Simulation summary

Im-3m Mo(100) on I41/amd HfSiO4(110), fit 3; r2SCAN+rVV10; shortest distance across: 2.07 Å; interface dipole: -0.558 eV
bcc K(110)/cubic CdF2(110) stack, coincidence cell 2; r2SCAN+rVV10 (remark: this method failed a lab check: work of separation); work of separation: 1.77 J/m²
SrBaO2 (space group R-3m, no. 166); DFT-r2SCAN; volume: 19.2 Å³ per atom
Fm-3m CaSe(100) on Pbam Bi2Al4O9(100); r2SCAN+rVV10; work of separation: 0.165 J/m²; shortest distance across: 3.32 Å; interface dipole: -0.237 eV
P42/mnm V8N(100) on Im-3 IrAs3(100); r2SCAN+rVV10 (remark: this method failed a lab check: work of separation); work of separation: 4.45 J/m²
rhombohedral CuAlO2(01-12) with a hexagonal Ru(10-10) overlayer; r2SCAN+rVV10 with HSE06 band edges (remark: this method failed a lab check: a barrier's change between two metals on one substrate); electron barrier: 1.89 eV; hole barrier: 1.61 eV
fcc Cu(110)/rhombohedral Al2O3(01-12) stack; r2SCAN+rVV10; shortest distance across: 1.97 Å; interface dipole: 0.789 eV
InP/InAlP (62.5% In) interface, coherently strained to (001)-oriented In0.625Al0.375As; HSE06+SOC; electron barrier from the first layer into the second: 0.494 eV; hole barrier from the first layer into the second: 0.0380 eV; theoretical first layer's gap: 1.31 eV; theoretical second layer's gap: 1.84 eV
YSi/InAlP2(110) Schottky contact; DFT-r2SCAN; interface energy: -0.679 J/m²
orthorhombic BaTiO3(010) with an orthorhombic ScSi(010) overlayer; r2SCAN+rVV10 with HSE06 band edges (remark: this method failed a lab check: a barrier's change between two metals on one substrate); electron barrier: 0.163 eV; hole barrier: 3.35 eV
cubic ScPt3(100)/rhombohedral Al2O3(0001) stack, coincidence cell 2; r2SCAN+rVV10; shortest distance across: 2.18 Å; interface dipole: 0.807 eV
trigonal La2O3(0001)/SnSe(100) (Pnma) heterostructure, coincidence cell 2; r2SCAN+rVV10 with HSE06 band edges; valence offset (film less substrate): -2.19 eV; conduction offset (film less substrate): 2.10 eV
tetragonal AgLaOS(001)/tetragonal AgGaS2(101) stack; r2SCAN+rVV10; work of separation: 1.19 J/m²; shortest distance across: 2.35 Å; interface dipole: -1.01 eV
diplatinum silicide (space group P-62m, no. 189); DFT-r2SCAN; states at Fermi level: 0.182 per eV per atom
rhombohedral RbLuSe2(0001)/rhombohedral RbHoSe2(0001) stack, coincidence cell 2; r2SCAN+rVV10; work of separation: 1.19 J/m²; shortest distance across: 3.40 Å; interface dipole: 0.0175 eV
L12 trititanium aluminide (space group Pm-3m, no. 221); DFT-PBEsol; density: 4.41 g/cm³; energy above competing phases: 15 meV/atom; states at Fermi level: 0.95 per eV per atom [lab value: Ti3Al (P63/mmc): density 4.2 g/cm³]